| Crystal | Space group | System | Functional | Remark | Defect formation energy [eV] |
|---|---|---|---|---|---|
| Mn3RuS6 | No. 148 | neutral Va_Mn (site 2 of 2), 30-atom host supercell, chemical potentials taken from the elemental phases | HSE06 | not the ground state; doubtful: it includes the strain energy of another functional's geometry | 1.98 |
| ZnHg2Se3 | No. 156 | neutral Va_Hg (site 1 of 2), 24-atom host supercell, chemical potentials taken from the elemental phases | LDA | doubtful | 1.78 |
| ScSbSe2Te | P1 | neutral Se interstitial, 40-atom cell, from the pure elements | r2SCAN+D3(BJ) | - | 1.08 |
| MgRhCu2 | P4/mmm | neutral H interstitial, 32-atom cell, from the pure elements | LDA | doubtful: it includes the strain energy of another functional's geometry | -0.93 |
| Ca2Pt4Zn3Ga | P-4m2 | neutral Ca vacancy, 30-atom cell, from the pure elements | HSE06 | doubtful: it includes the strain energy of another functional's geometry | 3.56 |
| VTa4HfC4 | No. 10 | neutral Va_C (next to 2 Hf, 3 Ta and 1 V), 30-atom host supercell, chemical potentials taken from the elemental phases | LDA | doubtful: it includes the strain energy of another functional's geometry | 2.51 |
| In5S7 | No. 12 | neutral Va_S (site 1 of 4), in the sulfur-rich limit, using a cell of 36 atoms | PET-OMat-S (machine-learned potential) | - | 1.37 |
| Co4PdSe8 | I-4m2 | neutral Se-on-Co antisite, 26-atom cell, from the pure elements | PBEsol | - | 1.85 |
| AlCrLa3S7 | No. 173 | neutral La_i, 24-atom host supercell, chemical potentials taken from the elemental phases | PET-OMat-S+D3(BJ) (machine-learned potential) | doubtful: the cells may differ in a second way, such as a distortion that only some of them made, so their differences needn't come from the stated change | 1.61 |
| Al3CoMg2 | No. 194 | neutral Va_Mg, 36-atom host supercell, chemical potentials taken from the elemental phases | r2SCAN-L | doubtful: it includes the strain energy of another functional's geometry | 1.60 |
| LaY2InO | P4/mmm | neutral La-on-In antisite, 30-atom cell, from the pure elements | HSE06 | doubtful: it includes the strain energy of another functional's geometry | 2.60 |
| TiTaCr4 | F-43m | neutral Cr vacancy, 24-atom cell, from the pure elements | LAK | doubtful: it includes the strain energy of another functional's geometry | 2.68 |